- Heusler GaCo2Hf, neutral Hf antisite on the Ga site, 32-site supercell: PBEsol+DMFT largest lasting magnetic moment of any d shell in the paramagnetic regime 0.384 μ_B, maximum equal-time d-shell moment 1.435 μ_B
- Nb2Hf2CN2 [Imm2, no. 44], Ta on the Nb site (5-fold site), x_Ta = 25%: PBEsol+DMFT largest lasting magnetic moment of any d shell in the paramagnetic regime 0.098 μ_B, maximum equal-time d-shell moment 1.683 μ_B
- intermetallic Mo2CoNi [P4/mmm, no. 123]: PBEsol+DMFT largest lasting magnetic moment of any d shell in the paramagnetic regime 0.391 μ_B, maximum equal-time d-shell moment 1.760 μ_B
- Fe5Co2Ni [I4/mmm]: PBEsol+DMFT largest lasting magnetic moment of any d shell in the paramagnetic regime 2.347 μ_B, maximum equal-time d-shell moment 2.642 μ_B